Computed values

When a two-dimensional (2D) nanosheet of monoclinic Hf3 S1 Se3 Te2 in Cm, No. 8 (1-layer) is calculated with rev-vdW-DF2, the work function is 5.0 eV.